Q: What does HSE06 on r²SCAN geometries give for a Ga atom (bonded to 4 O at 1.84 to 1.96 Å) in amorphous Ga2O3 (defect-free, quenched sample 5) (remark: such values missed their lab check; a learned potential made the glass)?
A: The quadrupole coupling C_Q of ⁷¹Ga is 16.9 MHz.

Task: estimate the RPBE ΔSCF on r²SCAN+rVV10 geometries result for a C atom (in C8H21N2Si; bonded to H, N and C, and to 2 W of the surface) of reacted SiH2(NEt2)2 (split into C8H21N2Si (on W) and H (on W)) on bare W(110) (coverage 0.67 per nm²) (remark: its lab check passed, but had no case like this; other products may be lower).
Answer: core-level C 1s binding energy (from the Fermi level, calibrated to one measured line) 285.50 eV

Task: estimate the HSE06 on r²SCAN+rVV10 geometries result for Lu-doped polar orthorhombic HfO2 (Pca2₁) with Lu on 6.25% of cation sites and charge-compensating vacancies on 1.56% of O sites (0% biaxially strained (001) film, disorder represented by a single Hf30Lu2O63 SQS, concerted polarization flip, polar and spacer layers exchanging roles) (remark: not checked against measurements).
Answer: switching barrier 61.9 meV per formula unit

Q: What does LAK on r²SCAN geometries give for a Zn atom (bonded to 4 O; to 5 O without the defect; 3.91 Å from the defect) at an O vacancy (charge +2; the missing O was bonded to 4 Zn; nearest metals Zn at 2.0 Å, Zn at 2.1 Å, Zn at 2.3 Å, Zn at 2.5 Å and Zn at 3.3 Å) in amorphous In-Zn mixed oxide with a molar In-to-Zn ratio of 1:5 (remark: such values missed their lab check; a learned potential made the glass; includes a lasting rearrangement of the glass)?
A: The quadrupole coupling C_Q of ⁶⁷Zn is 21.8 MHz.

Q: What does r²SCAN-D4//ωB97X-D3(BJ) give for the reactant complex of the gas-phase protolysis NbCl4F + HF → NbCl3F2 + HCl (singlet) (remark: not checked against measurements)?
A: The enthalpy at 298 K relative to the separated reactants is -29.3 kJ/mol.

Q: What does harmonic transition-state theory on r²SCAN+rVV10//rev-vdW-DF2 give for the reaction Al(CH3CH(CH2)CH3)3* → Al(CH3CH(CH2)CH3)2* + CH3CH(CH2)CH3* on Al-terminated RuAl(100) precovered with 3.7 Cl per nm² (slab area 1.61 × 10⁻¹⁴ cm² per cell) (remark: the same calculation in rev-vdW-DF2 missed its lab check on clean surfaces' barriers; may be too fast, as any rise to the separated fragments isn't counted)?
A: The log10 of the forward rate constant in s⁻¹ (200 °C) is 4.4, the log10 of the forward rate constant in s⁻¹ (300 °C) is 5.9, the log10 of the forward rate constant in s⁻¹ (400 °C) is 7.0 and the log10 of the reaction probability per collision from the gas (300 °C, if the layer doesn't block it) is 0.0.

Task: estimate the r²SCAN+rVV10 on rescaled rev-vdW-DF2 geometries result for subsurface interstitial S under the Al-terminated γ-TiAl(110) surface (indices of the four-atom cell, 1.5 S atoms/nm², most stable site up to 2.15 Å deep) (remark: the same calculation in rev-vdW-DF2 missed its lab check on pure metals; the slab may have a lower magnetic state; metastable, as a structure with a displaced host atom lies lower).
Answer: absorption energy (S taken from gaseous H2S minus H2, negative if exothermic) 0.13 eV and energy relative to S on the surface 2.41 eV

Q: What does RPBE give for diffusion of O along the Rh(111)–TaN(0001) coincidence boundary, with N-terminated WC-type TaN (16:13 heterointerface supercell, azimuthal angle 13.9°, misfit strain of 1.5% and 1.5% accommodated in TaN) (remark: the same calculation in r2SCAN missed its lab check; an idealized interface)?
A: The segregation energy from its most stable site in bulk Rh (negative if bound) is -1.51 eV.

Q: What does r²SCAN molecular dynamics give for the recoil ejection of SiCl2 from the surface of HCl-modified (4.1 nm⁻²) reconstructed a-SiO2 surface with free OH (SiCl2 launched as a whole with 32.21 eV along the outward normal, its Si having 2 bonds to surface O and lying 1.29 Å below the outermost atom, 1.45 nm² surface cell, T = 0 K, single trajectory) (remark: a learned potential made the glass)?
A: The gain in potential energy (at 6.83 fs) is 2.54 eV, the gain in potential energy (at 13.76 fs) is 5.78 eV, the gain in potential energy (at 20.9 fs) is 8.59 eV, the gain in potential energy (at 29.68 fs) is 11.31 eV, the gain in potential energy (at 37.76 fs) is 13.29 eV and the gain in potential energy (at 47.78 fs) is 14.15 eV.

Q: What does DFT (r2SCAN) give for BP (F-43m) with C on 6.25% of the P sites (2.7×10²¹ cm⁻³) (periodic array of neutral dopants, at the undoped r2SCAN lattice, no spin-orbit coupling) (remark: not checked against measurements)?
A: The dopant scattering potential for holes (rms matrix element times cell volume, between states 0.98 Å⁻¹ apart and 0.48 eV from the band edge) is 4 eV Å³.

Q: What does rev-vdW-DF2 give for C2H5(ads) → CH3CH(ads) + H(ads) on the Ir(100) surface?
A: The C-H distance in the transition state (breaking bond) is 1.52 Å, the magnitude of the transition state's imaginary frequency (rigid slab) is 687 cm-1, the net Bader charge on the adsorbate in the transition state is -0.08 e and the zero-point correction to the forward barrier is -0.12 eV.

Task: estimate the DFT (r2SCAN) result for the Ru(0001)/Ti(0001) coincidence interface with a solute Ni atom (area per solute 1.01 nm², surface cell ratio 16:13, relative rotation 13.9°, residual Ti strain 2.2% / 2.2%) (remark: not checked against measurements; an idealized interface, with no sites tried inside the Ti).
Answer: segregation energy from a substitutional site in bulk Ru (negative if bound) (most stable site) -0.64 eV

Task: estimate the r²SCAN+rVV10 result for the reaction O-H* + Si2Cl6 → O-Si(SiCl3)Cl2* + HCl (first ligand exchange; SiCl3 = trichlorosilyl) on hydroxylated bixbyite Y2O3(111), OH_br density = 3.1 nm⁻² (br = bridging) (slab model with a 1.94 nm² lateral cell) (remark: not checked against measurements).
Answer: adsorption energy before reaction (negative if bound) -2.72 eV and reaction energy (from the separated reactants to the separated products, at the best site found) -1.30 eV

Task: estimate the hybrid DFT (HSE06) result for a defect pair of a tin-for-hafnium substitution and a lanthanum-for-hafnium substitution in monoclinic HfO2 (P21/c) (charge 0, spin 1/2, about C1 symmetry, nucleus: O with 3 Hf at 2.05 to 2.12 Å, 2.7 Å from the atom with the most spin).
Answer: principal ¹⁷O hyperfine value (smallest in size) -0.84 MHz, principal ¹⁷O hyperfine value (middle in size) -1.00 MHz, principal ¹⁷O hyperfine value (largest in size) -14.4 MHz and core-polarization part of the isotropic ¹⁷O hyperfine coupling 3.57 MHz

Task: estimate the DFT (PBEsol) result for diffusion of the pair of substitutional P and a vacancy on Co sites in bulk fluorite CoSi2 (remark: not checked against measurements; a path might leave an antisite behind).
Answer: migration barrier 2.21 eV

Task: estimate the harmonic transition-state theory on r²SCAN+rVV10//rev-vdW-DF2 result for the reaction cyclo[C(CH3)(SiCl3)CHCHCHCH]* → cyclo[C(CH3)(SiCl2)CHCHCHCH]* + Cl* on Si-terminated ZrSi2(021) (axes c < a < b) (remark: the same calculation in rev-vdW-DF2 missed its lab check on barriers).
Answer: log10 of the forward rate constant in s⁻¹ (200 °C) -1.6, log10 of the forward rate constant in s⁻¹ (300 °C) 0.9, log10 of the forward rate constant in s⁻¹ (400 °C) 2.7, log10 of the backward rate constant in s⁻¹ (300 °C, per site at unit coverages) -9.9 and log10 of the reaction probability per collision from the gas (300 °C) -7.2

Q: What does transition-state theory on PBEsol give for an isolated Co adatom at the B-type step (triangular microfacet) on Ti(0001) (remark: the same calculation in r2SCAN+rVV10 missed its lab check on barriers)?
A: The rate per path of hopping on the terrace (25 °C) is 3.3e+08 s⁻¹, the rate per path of hopping on the terrace (100 °C) is 2.1e+09 s⁻¹, the rate per path of hopping on the terrace (250 °C) is 1.7e+10 s⁻¹ and the rate per path of hopping on the terrace (400 °C) is 5.4e+10 s⁻¹.

Task: estimate the rev-vdW-DF2 result for SiH3CH3* → CH3* + SiH3* on tetragonal WSi2(112) (Si-terminated) with 18.5 W/nm² preadsorbed (slab area 1.24 × 10⁻¹⁴ cm² per cell) (remark: this method missed its lab check on clean surfaces' barriers; the layer is metastable; only an estimate, as no saddle converged; it binds differently on the clean surface; further bonds break past the saddle).
Answer: energy of the transition state less that on the clean surface, both relative to the gas -3.70 eV

Q: What does r²SCAN + T-matrix and Boltzmann transport give for a lanthanum-for-carbon substitution in 4H-SiC (4H, La displaced from the h C lattice site, +2 charge state, 1 unpaired electron, no free-carrier scattering, defect density 1×10²⁰ /cm³, directional average) (remark: this method missed its lab check on dopants that give free carriers; leaves out scattering by the defect's spin or reorientation)?
A: The lattice thermal conductivity at 300 K (with only the defect's mass change) is 148 W/(m K).

Task: estimate the DFT (r2SCAN) result for a defect pair of a nitrogen-for-phosphorus substitution and a beryllium-for-indium substitution in InP (charge +2, Cs symmetry, further mode above the host's phonon bands: the 3rd highest of 4, largest on a P with 4 In as neighbours).
Answer: harmonic wavenumber 354 cm-1

Task: estimate the RPBE//r²SCAN+rVV10 result for AlN(0001) with 75% of the surface Al atoms terminated by OH and 25% by H2O, after adsorption of 4.0 HF/nm² (periodic surface cell, 1.00 nm² in area) (remark: a rebuilt layer, which a real surface needn't reach; the polar slab has an unscreened field; the starting surface has a lower form).
Answer: shift of the vacuum level from the unmodified surface (against the potential deep in the slab) 0.75 eV

Q: What does PBE0-D3(BJ)//ωB97X-D3(BJ) give for the vapor-phase ligand metathesis of RhCl3 with SiH2I2 giving RhCl2I and SiH2ClI (remark: not checked against measurements; a ground state's spin is unsure; a lower saddle may exist)?
A: The activation enthalpy at 298 K (from separated reactants, triplet path) is -58.0 kJ/mol.

Task: estimate the HISS result for Bi on Al's site in rhombohedral LaAlO3 (R-3c) (net spin 0 μB at charge +2 and 1 μB at charge +1) (remark: one charge is never the lowest (negative U); such values missed their lab check).
Answer: relaxation energy (charge +2, from the geometry of charge +1) 1.44 eV, Huang Rhys factor (charge +2, from the geometry of charge +1) 21, effective phonon energy (charge +2, along the +2/+1 configuration coordinate) 66 meV, relaxation energy (charge +1, from the geometry of charge +2) 1.58 eV, Huang Rhys factor (charge +1, from the geometry of charge +2) 24 and effective phonon energy (charge +1, along the +2/+1 configuration coordinate) 65 meV

Task: estimate the harmonic transition-state theory on optB88-vdW//rev-vdW-DF2 result for the reaction CoCp2* → Co(cyclo[CCHCHCHCH])(Cp)* + H* on Co/Si-terminated CoSi(100) precovered with 6.4 Cl per nm² (slab area 1.56 × 10⁻¹⁴ cm² per cell) (remark: the same calculation in rev-vdW-DF2 missed its lab check on clean surfaces' barriers; any barrier to entering the layer is left out; may be too fast, as any rise to the separated fragments isn't counted).
Answer: log10 of the reaction probability per collision from the gas (300 °C, if the layer doesn't block it) 0.0

Q: What does r²SCAN+rVV10 give for BaTiO3 (perovskite, 8 f.u.) with Na-for-Ba substitution (×2) and O vacancy (×1) (most stable configuration found, stress-free, Pm symmetry) (remark: not checked against measurements)?
A: The largest displacement of O from its ideal site is 0.20 Å.

Q: What does a collision-limit estimate on CCSD(T)//PBE0-D3(BJ) give for the gas-phase reaction [AlH2Me]2 → 2 AlH2Me (remark: not checked against measurements)?
A: The log10 of an upper bound on the high-pressure rate constant in s⁻¹ (200 °C) is 2.9, the log10 of an upper bound on the high-pressure rate constant in s⁻¹ (300 °C) is 5.6 and the log10 of an upper bound on the high-pressure rate constant in s⁻¹ (400 °C) is 7.6.

Q: What does r²SCAN+rVV10 give for the band of the rock of CH3 bonded to Al and Ru (the lower in wavenumber of 2 such; one mode per cell) at the reacting site after the step AlMe3 → AlMe2* + Me* on (2×2)-O/Ru(0001), 0.25 ML in hcp hollow sites (computational cell 1.0 nm² in area) (remark: such values missed their lab check in r2SCAN+rVV10; the product may have lower forms)?
A: The harmonic wavenumber is 469 cm-1 and the harmonic wavenumber with D in place of H is 364 cm-1.

Task: estimate the HSE06-D3(BJ) on r²SCAN+rVV10 geometries result for a MoSSe/MoSSe bilayer in AbA AbA stacking whose lower layer has its S side up and upper layer its S side down, sequence Se-Mo-S then S-Mo-Se from the bottom (ε_biaxial = +4%, registry given bottom first, anions in caps) (remark: not checked against measurements; sensitive to the layer spacing, which this method didn't relax).
Answer: energy relative to AbA BcB stacking 137.28 meV per unit cell

Q: What does ωB97M-V/SMD//B3LYP-D4 with 12 explicit outer waters and a learned potential's vibrations give for the aqueous conversion of [Ag(C2HO4)(H2O)2] (T-shaped, singlet, ligand bound by 1 carboxyl O, protonated at carboxyl O) to [Ag(C2HO4)(H2O)] (T-shaped, singlet, ligand bound by 2 carboxyl O, protonated at carboxyl O) (balanced by liquid water; ligand, in any protonation state: oxalate) (remark: not checked against measurements; unsure by about 10 kJ/mol)?
A: The standard Gibbs energy change at 25 °C is 18.0 kJ/mol.

Q: What does binary-encounter-Bethe (BEB) theory on G0W0 levels//ωB97X-D3(BJ) give for gaseous WO(OH) (name: hydroxooxotungsten) (remark: not checked against measurements)?
A: The peak total electron-impact ionization cross section is 9.18 Å² and the electron energy at the peak of the ionization cross section is 79 eV.

Task: estimate the DFT (r2SCAN) result for the (111) surface plane of Ge (Fd-3m) (29.5 Å slab, cut between atomic planes 2.46 Å apart, reconstructed in a cell of 4.02 × 6.96 Å, on one of the slab's two faces, for the Ge atom 1.48 Å below the outermost atom).
Answer: Bader charge 0.02 e and shortest Ge-Ge distance 2.467 Å

Task: estimate the RPBE on r²SCAN+rVV10 geometries result for the short-circuited W(110)/Pca2_1-Hf0.5Zr0.5O2(001)/W(110) heterostructure (8 cation planes thick, ordered alloy, bcc W strained to fit the film, single domain, polarization counted from cubic fluorite, with Ga in place of all the outermost cations and 1/2 O removed for each outermost cation at its top interface, at the top electrode) (remark: the same calculation in r2SCAN+rVV10 missed its lab check; an interface reacted; includes any change in the interface's bonding).
Answer: change in the electron barrier on polarization switching (pointing away from the electrode minus toward it) 0.94 eV